First-principles data

Formula, Space group, System, expt., Theory, Remark, Result
monoclinic Mg₇Ge₉O₂₄, "P2, no. 3", neutral V_{Ge} center, -, DFT-r2SCAN, -, vacancy-induced change in total magnetic moment 0.00 Bohr magnetons
rhombohedral Er₂GeI₂, "R3̄m, no. 166", -, -, DFT-HSE06, 4f levels left out, calculated direct gap Eg^dir 0.98 eV; calculated band gap with SOC 0.39 eV
monoclinic Cs₆K₆Ge₈Ta₆Si₄O₄₅, "C2, no. 5", -, -, DFT-r2SCAN, -, weighted surface energy of the Wulff shape 0.35 J/m2; Wulff area ratio A_{hkl}/A_total for the dominant form 74 %
monoclinic WO₂, "P2₁/c, no. 14", -, formation enthalpy -590 kJ/mol (298 K), r2SCAN+U, -, formation energy -2.0 eV atom⁻¹
monoclinic HfV₁₁O₃₀, "Pm, no. 6", -, -, r2SCAN+U, -, mean atomic volume 13 Å³/atom
Be4PoTe3, P-43m, interstitial H, -, "the study of a defect (r2SCAN+rVV10, against HSE06's band edges)", -, defect formation energy at mid-gap under the most favorable growth conditions 1.80 eV
monoclinic BaSi₂O₂N₂, "P2₁/c, no. 14", -, -, DFT-r2SCAN, -, shear modulus 56 GPa; elastic modulus (E) 133 GPa
monoclinic Ba₂(SO₄)₂·H₂O, "P2₁/m, no. 11", -, -, DFT-r2SCAN, -, net spin moment 0.0 μB per atom
Ti2Os3As, P-3m1, -, -, DFT-r2SCAN, -, formation energy -0.4 eV atom⁻¹
Zn3Be8GaTe12, P1, -, -, r2SCANh, -, mean atomic volume 25 Å³/atom
trigonal Zr₃O, "P321, no. 150", -, -, DFT-r2SCAN, -, mass per unit volume 6.67 g cm⁻³; energy relative to competing phases 78 meV per atom; cohesive energy 6.42 eV atom⁻¹; DOS(EF) 0.44 per eV per atom
YAgTe2, P3m1, -, -, r2SCAN+rVV10, -, net spin moment 0.0 μB per atom
monoclinic WSiO₅, "C2/c, no. 15", -, -, r2SCAN+rVV10, -, mean atomic volume 12 Å³/atom
NdAlO₃ perovskite, "R3̄c, no. 167", -, -, DFT-r2SCAN, 4f moments left out, net spin moment 0.0 μB per atom
monoclinic Sr₃Y₈CrF₃₂, "Cm, no. 8", -, -, r2SCAN0, the magnetic order is undecided, site magnetic moment (max.) 3.11 Bohr magnetons
cubic Ag₃SO₄, "Fm3̄m, no. 225", -, -, DFT-r2SCAN, -, mean atomic volume 14 Å³/atom
tetragonal CuBe₂AlTe₄, "I4̄2m, no. 121", -, -, r2SCAN+rVV10, -, mean atomic volume 25 Å³/atom
tetragonal BaHfTi₂N₄, "P4/nmm, no. 129", -, -, DFT-PBEsol, -, shear modulus 58 GPa; elastic modulus (E) 154 GPa
triclinic Lu₄Ta₁₁ReO₃₆, "P1, no. 1", -, -, r2SCANh, -, mean atomic volume 12 Å³/atom
rhombohedral Co₃ZnGe₄, "R3̄m, no. 166", -, -, DFT-r2SCAN, -, mass per unit volume 8.03 g cm⁻³; energy relative to competing phases 82 meV per atom; cohesive energy 3.90 eV atom⁻¹; DOS(EF) 0.61 per eV per atom
CuSc2Ti8N8, C2, -, -, DFT-r2SCAN, -, mass per unit volume 5.18 g cm⁻³; cohesive energy 6.22 eV atom⁻¹; DOS(EF) 0.439 per eV per atom
cubic Mg₆AsP₃, "Ia3̄, no. 206", -, -, r2SCAN+rVV10, -, net spin moment 0.0 μB per atom
tetragonal Li₄Sn, "I4/m, no. 87", -, -, DFT (LDA), -, mean atomic volume 17 Å³/atom
trigonal SrCu₂SiSe₄, "P3₁21, no. 152", -, -, r2SCAN+rVV10, -, weighted surface energy of the Wulff shape 0.58 J/m2; Wulff area ratio A_{hkl}/A_total for the dominant form 39 %; Wulff shape flatness 1; elongation of the equilibrium morphology 1.14; degree of sphericity of the equilibrium crystal habit 0.93; formation energy of a 5 nm nanoparticle -0.763 eV atom⁻¹
orthorhombic Tc₃Ge₂As, "P2₁2₁2₁, no. 19", -, -, r2SCAN+rVV10, -, shear modulus 63 GPa; elastic modulus (E) 171 GPa
Zr5Ge4, P41212, (101) surface, -, DFT-r2SCAN, -, WF 4.4 eV
monoclinic BeAl₂SiO₆, "P2₁/c, no. 14", -, -, r2SCAN+rVV10, -, mean atomic volume 8 Å³/atom
rhombohedral CsMg(BF₄)₃, "R3̄, no. 148", -, -, DFT-r2SCAN, -, net spin moment 0.0 μB per atom
Ga2SnO4, Ama2, (131) surface, -, DFT-r2SCAN, -, E_surf 1.0 J/m2
tetragonal NbNi₂Cu, "I4/mmm, no. 139", "(100) facet, spin-unpolarized", -, DFT-r2SCAN, -, WF 4.5 eV
trigonal RbLaSi₂Te₂O₁₂, "P312, no. 149", -, -, DD-RSH-CAM, -, calculated electronic band gap from the dielectric-dependent range-separated hybrid DD-RSH-CAM 7.58 eV
monoclinic Co₂O₃, "C2/m, no. 12", -, -, r2SCAN+U+rVV10, -, exfoliation energy normalised by in-plane area 29.0 meV/Å^2